Relaxed structures from a DFT study of the reaction SiH4* → SiH3* + H* on Ni/Si-terminated NiSi(111) precovered with 1.9 Me-amd per nm²

They can include metastable forms and reference structures, such as a clean host or a free molecule. Learned potentials proposed many of the starting structures, and made any amorphous part.

A slab (C12H27N6Ni56Si64), relaxed in rev-vdW-DF2 with the first 68 atoms held:
165
Lattice="12.7812 0 0 -2.3901 12.0786 0 0 0 25" pbc="T T F"
Si 12.391 1.375 6
Si 5.402 4.395 6
Si 11.195 7.415 6
Si 4.207 10.434 6
Ni 7.761 0.351 6.214
Ni 0.773 3.371 6.214
Ni 6.566 6.391 6.214
Ni -0.422 9.41 6.214
Si 2.795 2.331 6.349
Si 8.588 5.351 6.349
Si 1.6 8.37 6.349
Si 7.393 11.39 6.349
Si 8.068 2.721 6.425
Si 1.08 5.741 6.425
Si 6.873 8.76 6.425
Si -0.115 11.78 6.425
Ni 10.09 1.681 6.56
Ni 3.102 4.701 6.56
Ni 8.895 7.721 6.56
Ni 1.907 10.74 6.56
Si 5.46 0.657 6.774
Si 11.253 3.677 6.774
Si 4.265 6.697 6.774
Si 10.058 9.716 6.774
Ni 4.741 2.824 7.511
Ni 10.534 5.844 7.511
Ni 3.546 8.863 7.511
Ni 9.339 11.883 7.511
Ni 1.213 1.257 7.78
Ni 7.007 4.277 7.78
Ni 0.018 7.296 7.78
Ni 5.811 10.316 7.78
Si 7.483 0.404 8.517
Si 0.494 3.424 8.517
Si 6.288 6.443 8.517
Si -0.701 9.463 8.517
Ni 8.646 2.4 8.731
Ni 1.658 5.42 8.731
Ni 7.451 8.439 8.731
Ni 0.463 11.459 8.731
Si 10.668 1.36 8.866
Si 3.16 1.75 8.942
Si 3.68 4.379 8.866
Si 8.953 4.77 8.942
Si 9.473 7.399 8.866
Si 1.965 7.789 8.942
Si 2.485 10.419 8.866
Si 7.758 10.809 8.942
Ni 5.182 0.71 9.077
Ni 10.975 3.73 9.077
Ni 3.987 6.749 9.077
Ni 9.78 9.769 9.077
Si 6.345 2.706 9.291
Si -0.643 5.725 9.291
Si 5.15 8.745 9.291
Si -1.838 11.765 9.291
Ni -0.167 1.853 10.028
Ni 5.627 4.873 10.028
Ni -1.362 7.892 10.028
Ni 4.432 10.912 10.028
Ni 9.087 0.286 10.296
Ni 2.099 3.305 10.296
Ni 7.892 6.325 10.296
Ni 0.903 9.345 10.296
Si 8.368 2.453 11.033
Si 1.38 5.472 11.033
Si 7.173 8.492 11.033
Si 0.185 11.512 11.033
Ni 2.546 7.452 11.218
Ni 8.342 10.504 11.235
Ni 3.711 1.457 11.281
Ni 9.536 4.477 11.305
Si 5.702 0.369 11.414
Si 11.044 0.773 11.45
Si 11.559 3.396 11.415
Si 4.596 6.417 11.422
Si 9.865 6.813 11.412
Si 10.358 9.437 11.403
Si 4.059 3.792 11.476
Si 2.826 9.834 11.481
Ni 6.078 2.722 11.601
Ni -0.888 5.745 11.558
Ni 4.866 8.773 11.582
Ni -2.129 11.785 11.556
Si 6.067 10.752 11.723
Si 1.425 1.734 11.791
Si 7.23 4.75 11.764
Si 0.251 7.786 11.773
Ni 7.63 0.85 12.577
Ni 6.529 6.945 12.617
Ni 0.671 3.971 12.694
Ni -0.585 9.971 12.707
Ni 9.88 2.272 12.789
Ni 2.982 5.372 12.822
Ni 8.779 8.355 12.773
Ni 1.738 11.386 12.886
Ni 10.44 6.323 13.604
Si 2.181 7.405 13.602
Si 8.005 10.385 13.623
Ni 11.48 0.399 13.699
Si 3.384 1.396 13.684
Ni 4.629 3.444 13.713
Si 9.202 4.338 13.679
Ni 3.3 9.483 13.702
Si 11.778 2.752 13.919
Ni -0.152 7.706 13.945
Ni 5.678 10.539 13.865
Si -1.609 11.62 13.859
Ni 1.03 1.752 13.981
Si 6.87 2.539 14.013
Ni 6.921 4.777 13.972
Si 4.92 5.836 14.005
Si 5.184 8.325 13.99
Si 3.729 11.745 13.999
Si -0.258 5.464 14.117
Si 10.557 8.6 14.124
Si 9.239 0.54 14.196
Si 2.366 3.668 14.231
Si 8.274 6.69 14.23
Si 1.117 9.57 14.293
N 6.193 0.444 15.581
N 8.575 1.006 15.749
C 7.202 1.537 15.713
N 10.036 8.867 15.903
N 2.117 4.129 16.006
N -0.055 5.053 15.964
N 8.216 7.34 15.969
H 10.871 6.003 16.087
H 4.172 3.858 16.192
H -0.908 9.821 16.193
H 6.849 5.805 16.327
H 2.265 11.37 16.391
H 4.343 1.039 16.475
C 8.961 8.331 16.506
C 5.138 0.268 16.559
C 0.981 4.522 16.618
C -1.883 9.755 16.697
H 5.962 2.919 16.844
C 11.553 5.457 16.754
C 7.175 6.738 16.813
H 10.481 10.773 16.77
H 7.586 11.945 16.802
C 6.952 2.449 16.909
H 7.709 3.248 16.898
C 3.292 3.872 16.852
H 6.286 7.388 16.897
C 8.996 0.339 16.975
H 11.009 4.579 17.143
H 5.893 11.626 17.28
H 3.237 2.896 17.365
H 5.531 0.277 17.589
H 3.431 4.675 17.592
H -0.945 6.121 17.585
H -1.707 9.348 17.704
H 9.112 1.051 17.812
H 7.556 6.494 17.816
H 7.02 1.92 17.874
H 7.458 8.867 17.947
C 8.55 8.864 17.857
H 8.903 9.89 17.999
C 0.872 4.343 18.112
H -0.138 4.013 18.384
H 1.583 3.599 18.482
H 1.063 5.291 18.641
H 8.951 8.249 18.68
